Simulation summary

compound	space group	case	theory	work function [eV]
(010)-oriented HfZr2TiN2 surface	Amm2	15.4 Å thick film	vdW-DF-C09	2.76
(010)-oriented TiIrSi2 surface	Pmc21	13.9 Å thick film	DFT-PBEsol	4.76
(010)-oriented Lu2InAl2As surface	Amm2	8.4 Å thick film	PBE+D3	3.82
2H-NbS2	-	two-dimensional structure, N = 4 layers	rSCAN	6.29